First-principles data

At the r²SCAN level, NaVO3 [R-3, no. 148] shows a static dielectric constant ε_0 of 19.8. Experimentally, NaVO3 (α, C2/c) has a static permittivity of 17 (single crystal, along Z).

According to r²SCAN, ThSe2 [Amm2, no. 38] has a static dielectric constant ε_0 of 33.0.

At the PBEsol level, Ca2Mg2ZrN4 [R-3m, no. 166] shows a static dielectric constant ε_0 of 71.7.

At the r²SCAN level, AgYTe2 [P-421m, no. 113] shows a static dielectric constant ε_0 of 17.7.

At the r2SCAN+rVV10 level, NbWO5(ClO2) [P-1, no. 2] shows a static dielectric constant ε_0 of 19.9.

At the r²SCAN level, Na4Ga3Ge3O12Cl [P-43n, no. 218] shows a static dielectric constant ε_0 of 5.5.

According to r²SCAN, NaLi3Zr2N4 [P-3m1, no. 164] has a static dielectric constant ε_0 of 42.2.

At the r²SCAN level, Mg3N2 [P-3m1] shows a static dielectric constant ε_0 of 21.2.

At the r2SCAN+rVV10 level, TlNi2S3 [R-3m, no. 166] shows a static dielectric constant ε_0 of 22.5.

At the r2SCAN+rVV10 level, M-YTaO4 [C2/c, no. 15] shows a static dielectric constant ε_0 of 18.2.

At the r2SCAN+rVV10 level, Li2Si3O7 [Cmc21] shows a static dielectric constant ε_0 of 5.0.

According to r2SCAN+rVV10, Tl2Se3Cl2 [C2, no. 5] has a static dielectric constant ε_0 of 14.5.

At the r2SCAN+rVV10 level, SrMg2Sb2 [P-3m1, no. 164] shows a static dielectric constant ε_0 of 13.6.

According to r²SCAN, cubic antiperovskite Mg3AsN has a static dielectric constant ε_0 of 31.0.

According to r²SCAN, ThFe4P12 [Im-3, no. 204] has a static dielectric constant ε_0 of 35.2.

At the r2SCAN+rVV10 level, Na3SCl [R3c] shows a static dielectric constant ε_0 of 5.7.